| Formula | Space group | System | Method | Remark | Defect formation enthalpy ΔH_f [eV] |
|---|---|---|---|---|---|
| rhombohedral Ga4P3Sb | No. 160 | neutral V_P (site 2 of 3), 32-atom cell, from the pure elements | PET-OMat-S (machine-learned potential) | - | 3.04 |
| BaGa2Ge2 | Cmcm | neutral Ge interstitial, 30-atom cell, from the pure elements | GGA-PBEsol | - | 1.53 |
| rhombohedral Ca2AgO6At | No. 146 | neutral V_Ag, 40-atom cell, from the pure elements | GGA-PBEsol | - | 1.51 |
| NiZnGa | P42/mmc | neutral Ni-on-Ga antisite, 24-atom cell, from the pure elements | MACE-MPA-0 (machine-learned potential) | - | 0.71 |
| CaMn6As4 | P-6m2 | neutral Ca-on-As antisite (9-fold site), 33-atom cell, from the pure elements | MACE-MPA-0 (machine-learned potential) | not the ground state | 4.56 |
| tetragonal Ca2Cu4Si3P | No. 99 | neutral V_Si (site 1 of 3), 30-atom cell, from the pure elements | WC | doubtful: it includes the strain energy of another functional's geometry | 2.24 |
| B6P2AsSb3 | P3m1 | neutral P-on-As antisite, 48-atom cell, from the pure elements | SOGGA | doubtful: it includes the strain energy of another functional's geometry | -0.45 |
| cubic PdAgTl2Cl6 | No. 225 | neutral Tl_Ag, 40-atom cell, from the pure elements | LDA | doubtful: it includes the strain energy of another functional's geometry | -0.88 |
| tetragonal CaPdIn5 | No. 123 | neutral V_In (12-fold site), 28-atom cell, from the pure elements | r²SCAN | - | 0.98 |
| monoclinic TiSn3S4Te4 | No. 8 | neutral V_S (site 3 of 3), 24-atom cell, from the pure elements | GGA-PBEsol | doubtful: the cell, or its vacuum, may be too small for this result | 0.36 |
| tetragonal MgGa2Al2 | No. 139 | neutral Al_Mg, 45-atom cell, from the pure elements | PET-OMat-S (machine-learned potential) | - | 0.79 |
| monoclinic K2NaInAs2 | No. 15 | neutral K_In, 24-atom cell, from the pure elements | LAK | doubtful: it includes the strain energy of another functional's geometry | 2.42 |